DFT results

formula	method	remark	migration energy of the F–vacancy pair on Ru sites along [1-100] [eV]	migration energy of the F–vacancy pair on Ru sites along [11-2-6] [eV]	Em(F_i) along [1-100] [eV]	Em(F_i) along [11-2-6] [eV]
F diffusion along the (11-21)[1-100] symmetric tilt grain boundary in hcp Ru	RPBE	the same calculation in r2SCAN missed its lab check	1.79	1.91	0.73	0.73